Calculated properties

r2SCAN on HSE06 geometries run on bixbyite In₂O₃ (Ia-3), Zn at the In position, charge +1, spin 1, on the In site with 6 O at a mean 2.19 Å, about C2 symmetry, nucleus: In with 6 O at 2.12 to 2.27 Å, 2.27 Å from the atom with the most spin, mean of 2 alike (remark: a lower, rearranged state exists) finished: indium-115 quadrupole coupling constant eQV_zz/h = 166 MHz, spin-up minus spin-down electron count in the atom's Voronoi cell = -0.005 electrons
r2SCAN on HSE06 geometries run on InGaZnO₄ (P2/m), Os at the Ga position, Ga and Zn ordered in rows, charge +2, spin 1/2, about Cs symmetry, nucleus: In with 6 O at 2.13 to 2.26 Å, 3.68 Å from the atom with the most spin, mean of 2 alike (remark: the sign means little, as η is near 1) finished: indium-115 quadrupole coupling constant eQV_zz/h = 149 MHz